Computed values

1. Al6NP3Sb2 (P3m1), at a pressure of 4.5 GPa: PBE near-Fermi-level density of states (DOS, window half-width ≈ 0.4 eV) 0.116 states/eV per atom
2. W2MoReSe8 (P3m1), at a pressure of 2 GPa: PBE near-Fermi-level density of states (DOS, window half-width ≈ 0.4 eV) 0.251 states/eV per atom, largest on-site spin moment 0.000 μ_B
3. Fe3PtNi8 (Pmmm), biaxially strained by +1.5% in the (100) plane: PBEsol near-Fermi-level density of states (DOS, window half-width ≈ 0.4 eV) 0.920 states/eV per atom, spin polarization near E_F -55.36 %, largest on-site spin moment 2.907 μ_B, strain energy per atom 4.141 meV atom⁻¹, avg. in-plane stress (+ = tension) 3.950 GPa
4. HfZrN2 (Pmmn): PBEsol near-Fermi-level density of states (DOS, window half-width ≈ 0.4 eV) 0.254 states/eV per atom, relative energy vs. P-6m2 ordering -0.227 meV atom⁻¹
5. D024 HfPd3 (P63/mmc): r2SCAN near-Fermi-level density of states (DOS, window half-width ≈ 0.4 eV) 0.145 states/eV per atom
6. HfNb5N6 (Cmmm): WC near-Fermi-level density of states (DOS, window half-width ≈ 0.4 eV) 0.441 states/eV per atom
7. Hf2ZrCN2 (C2), biaxially strained by -1.2% in the (001) plane: PBE near-Fermi-level density of states (DOS, window half-width ≈ 0.4 eV) 0.262 states/eV per atom, strain energy per atom 5.790 meV atom⁻¹, avg. in-plane stress (+ = tension) -6.284 GPa
8. Si2GeSb4 (P21/m): PBEsol near-Fermi-level density of states (DOS, window half-width ≈ 0.4 eV) 0.326 states/eV per atom
9. TaNb5N6 (P-62m), biaxially strained by -0.8% in the (0001) plane: LDA near-Fermi-level density of states (DOS, window half-width ≈ 0.4 eV) 0.197 states/eV per atom, strain energy per atom 3.327 meV atom⁻¹, avg. in-plane stress (+ = tension) -6.232 GPa
10. EuBi3 (P4/mmm), -1.5% biaxial strain in the (001) plane: AM05+U near-Fermi-level density of states (DOS, window half-width ≈ 0.4 eV) 0.518 states/eV per atom, largest on-site spin moment 6.765 μ_B
11. HfMoZrTiO8 (P2): r2SCAN near-Fermi-level density of states (DOS, window half-width ≈ 0.4 eV) 0.208 states/eV per atom, spin polarization near E_F 94.07 %, largest on-site spin moment 1.551 μ_B
12. CuCo2O4 (Fd-3m): LDA (remark: doubtful) near-Fermi-level density of states (DOS, window half-width ≈ 0.4 eV) 0.688 states/eV per atom
13. HfNb3O8 (P-4m2), at a pressure of 12 GPa: PBE near-Fermi-level density of states (DOS, window half-width ≈ 0.4 eV) 0.163 states/eV per atom
14. L12 MnPt3, AFM, alternating (001) planes: PBE near-Fermi-level density of states (DOS, window half-width ≈ 0.4 eV) 0.877 states/eV per atom, largest on-site spin moment 3.712 μ_B [expt.: MnPt3 (Cu3Au type, Pm-3m): ordered moment 3.6 μB (for Mn, 77 K, atomically ordered)]
15. Mo3ReS8 (P-6m2): PBEsol+D3(BJ)-ATM near-Fermi-level density of states (DOS, window half-width ≈ 0.4 eV) 0.243 states/eV per atom, largest on-site spin moment 0.000 μ_B
16. SnSi3 (P3m1), at a pressure of 6 GPa: r2SCAN+rVV10 near-Fermi-level density of states (DOS, window half-width ≈ 0.4 eV) 0.144 states/eV per atom